First-principles data

Crystal, Case, Method, Remark, Valence band maximum below the vacuum level [eV]
WMoS₄, atomically thin sheet, PBE0@PBE, -, 6.40
SnBiSbTe₄, atomically thin sheet, LDA, -, 5.32
CaSn₃O₄, "atomically thin sheet, on the lattice of PbSn3O4", PBE, doubtful, 5.20
Sc₂SeTe₂, atomically thin sheet, PBE, doubtful, 5.34
Sb₂SeTe₂, "atomically thin sheet, -1.5% uniaxial strain along a shortest lattice vector", PBEsol, doubtful, 4.87
VReS₄, atomically thin sheet, AM05, -, 5.72
WMoTe₄, "atomically thin sheet, -1.5% uniaxial strain in its plane, at right angles to a shortest lattice vector", PBE, -, 4.74
NbReS₄, "atomically thin sheet, +1.2% biaxial strain in its plane", PBEsol, -, 5.72
Sn₂SSe, atomically thin sheet, PBEsol, -, 4.32
W₂MoS₃Se₃, "atomically thin sheet, +2.4% uniaxial strain in its plane, at right angles to a shortest lattice vector", PBEsol, doubtful, 5.39
TiSnS₄, "atomically thin sheet, +2% biaxial strain in its plane", PBEsol, -, 6.79
TlI, "sheet, +1% biaxial strain in its plane", r²SCAN, -, 5.57
WSSe, "atomically thin sheet, -1.6% biaxial strain in its plane", r²SCAN, doubtful, 5.96
Al₄TeSe₂S, "atomically thin sheet, +2% uniaxial strain in its plane, at right angles to a shortest lattice vector", PBEsol, doubtful, 5.30
SnSe, "atomically thin sheet, +4.5% biaxial strain in its plane", PBEsol, -, 4.81
ZrSnS₄, "atomically thin sheet, -0.5% biaxial strain in its plane", HSE06@PBE, -, 7.08